Calculated properties

1. AlN(0001), with NH2 on three in four of the top Al atoms and NH3 on the rest, carrying the product of N-H* + MoO2(acac)2 → N-MoO(OH)(acac)2*, reaction MoO(OH)(acac)2* + H2 → MoHO(OH)(acac)* + Hacac, 1.00 nm² cell: rev-vdW-DF2//r2SCAN+rVV10 (remark: not checked against measurements; an unconfirmed saddle; the adsorbed and transition states count from slightly different forms of the surface; the polar slab has an unscreened field; the precursor's own reaction is doubtful; the saddle covers only part of the step) activation energy from the adsorbed state 0.94 eV